Calculated properties

Calculations on neutral Pt on the Si site (Pt(Si)) (8-fold site) in Mg2Pt4AlSi3 (space group P-4m2) (40-atom cell, from the pure elements) with PBEsol yield a formation energy of -0.82 eV.
Calculations on a neutral vacancy on the Rb sublattice (V(Rb)) in RbBC4N4 (rubidium tetracyanoborate) (space group I4_1/a) (40-atom cell, from the pure elements) with r2SCAN yield a formation energy of 7.72 eV.
With PBEsol, we obtain for a neutral vacancy on the N sublattice (V(N)) (next to 3 Sc and 3 Y) in Y2Sc5InN8 (space group C2/m) (32-atom cell, from the pure elements) a formation energy of 3.61 eV.
With PET-OMat-S (machine-learned potential), we obtain for a neutral vacancy on the Ag sublattice (V(Ag)) (4-fold site) in BaAg2CuF8 (space group I-4) (24-atom cell, from the pure elements) a formation energy of 3.41 eV.
Calculations on a neutral Y vacancy (next to 2 Ga, 6 Rh and 6 Y) in Y6Rh5Ga (space group C2/m) (24-atom cell, from the pure elements) with r2SCAN+D3(BJ) (remark: doubtful: it includes the strain energy of another functional's geometry) yield a formation energy of 2.10 eV.
Calculations on a neutral Ti vacancy (site 1 of 3) in TaTi5O12 (space group C2/m) (36-atom cell, from the pure elements) with r2SCAN yield a formation energy of 10.57 eV.
Calculations on a neutral vacancy on the Ga sublattice (V(Ga)) (site 1 of 2) in YSc2Ga3N6 (space group C2/m) (36-atom cell, from the pure elements) with r2SCAN yield a formation energy of 5.91 eV.
Calculations on neutral Ag on the Te site (Ag(Te)) (4-fold site) in ScAgTe2 (space group R3m) (28-atom cell, from the pure elements) with PBEsol yield a formation energy of 3.00 eV.
Calculations on a neutral vacancy on the Rb sublattice (V(Rb)) (site 2 of 3) in Rb3BiF6 (space group R3) (30-atom cell, from the pure elements) with r2SCAN yield a formation energy of 5.01 eV.
Calculations on a neutral H interstitial (H(i)) in SnSi11 (space group P31m) (36-atom cell, Si-rich) with HSE06 (remark: doubtful: it includes the strain energy of another functional's geometry) yield a formation energy of 1.75 eV.
With rVV10, we obtain for a neutral vacancy on the Se sublattice (V(Se)) (site 3 of 5) in Hf3Sn2S5Se5 (space group P3m1) (45-atom cell, from the pure elements) a formation energy of 3.35 eV.
Calculations on a neutral vacancy on the Mg sublattice (V(Mg)) in Mg2WPd9 (space group P4/mmm) (48-atom cell, from the pure elements) with PET-OMAD-S (machine-learned potential) yield a formation energy of 3.23 eV.
With LDA, we obtain for a neutral vacancy on the Cd sublattice (V(Cd)) (next to 2 S and 2 Se) in ordered CdS0.75Se0.25 (space group P-4m2) (32-atom cell, from the pure elements) a formation energy of 3.55 eV.
With HSE06, we obtain for a neutral vacancy on the Ge sublattice (V(Ge)) (3-fold site) in La3Pt4Ge4 (space group Immm) (33-atom cell, from the pure elements) (remark: doubtful: it includes the strain energy of another functional's geometry) a formation energy of 2.41 eV.
Calculations on a neutral Zn-on-La antisite (site 1 of 2) in La3Ag3Zn8 (space group C2/m) (28-atom cell, from the pure elements) with r2SCAN yield a formation energy of 2.16 eV.
Calculations on a neutral Li vacancy in LiO (space group P42/mnm) (32-atom cell, Li-rich) with r2SCAN yield a formation energy of 4.08 eV.
With HSE06, we obtain for neutral S on the Se site (S(Se)) in Ba2TaS2Se2 (space group I4/mmm) (35-atom cell, from the pure elements) (remark: doubtful: it includes the strain energy of another functional's geometry) a formation energy of -0.09 eV.
With PBEsol, we obtain for a neutral vacancy on the Se sublattice (V(Se)) (site 2 of 3) in Ca4MgSe5 (space group R-3m) (40-atom cell, from the pure elements) a formation energy of 4.55 eV.
Calculations on neutral Al on the As site (Al(As)) (site 1 of 5) in Ga5Al2As5Sb2 (space group P1) (28-atom cell, from the pure elements) with PET-MAD-S 1.6 (machine-learned potential) yield a formation energy of 2.36 eV.
Calculations on a neutral V vacancy in perovskite KVF3 (space group Pm-3m) (40-atom cell, from the pure elements) with vdW-DF-cx (remark: not the ground state; doubtful: it includes the strain energy of another functional's geometry) yield a formation energy of -1.59 eV.
Calculations on neutral interstitial O (O(i)) in Zr8C4O (space group P-4m2) (26-atom cell, from the pure elements) with LDA (remark: doubtful: it includes the strain energy of another functional's geometry) yield a formation energy of -6.51 eV.
Calculations on a neutral vacancy on the Zr sublattice (V(Zr)) in a sheet of Hf2ZrS4Se2 (36-atom cell, from the pure elements) with mBEEF (remark: doubtful: it includes the strain energy of another functional's geometry) yield a formation energy of 8.04 eV.
With r2SCAN+D3(BJ)-ATM, we obtain for a neutral Nb-on-Ir antisite in Nb8Ir (space group Fmmm) (36-atom cell, Nb-rich) a formation energy of -0.19 eV.
Calculations on neutral interstitial Te (Te(i)) in BaMo6Te8 (space group R-3) (30-atom cell, from the pure elements) with HSE06 (remark: doubtful: it includes the strain energy of another functional's geometry) yield a formation energy of 1.68 eV.
With r2SCAN, we obtain for a neutral B interstitial (B(i)) in ZrTa2C3 (space group Immm) (30-atom cell, from the pure elements) a formation energy of 3.35 eV.
With r2SCAN+D4, we obtain for a neutral Ga vacancy (site 5 of 5) in Ga5AlAs2Sb4 (space group Cm) (36-atom cell, from the pure elements) (remark: doubtful) a formation energy of 2.11 eV.
With r2SCAN, we obtain for a neutral vacancy on the Co sublattice (V(Co)) (next to 2 Fe and 6 Mn) in Mn5FeCo6 (space group Cmmm) (36-atom cell, from the pure elements) a formation energy of 2.57 eV.
Calculations on a neutral Fe-on-Ni antisite in MnFeCoNi (space group I-4m2) (32-atom cell, from the pure elements) with PBEsol (remark: doubtful) yield a formation energy of -0.05 eV.
With PET-OMat-S (machine-learned potential), we obtain for neutral Ga on the Se site (Ga(Se)) (next to 3 Mn) in Mn3GaVSe8 (space group R3m) (26-atom cell, from the pure elements) a formation energy of 1.53 eV.
With TM, we obtain for neutral Se on the S site (Se(S)) (site 3 of 7) in Cd7HgS7Se (space group R3m) (48-atom cell, from the pure elements) (remark: doubtful: it includes the strain energy of another functional's geometry) a formation energy of 0.17 eV.
Calculations on a neutral vacancy on the Sn sublattice (V(Sn)) in RhPtPdSn (space group Pmmm) (32-atom cell, from the pure elements) with HSE06 (remark: doubtful: it includes the strain energy of another functional's geometry) yield a formation energy of 4.26 eV.
With r2SCAN, we obtain for neutral W on the Mo site (W(Mo)) (site 2 of 8) in WMo9Ge4Si2 (space group P1) (32-atom cell, from the pure elements) a formation energy of 0.49 eV.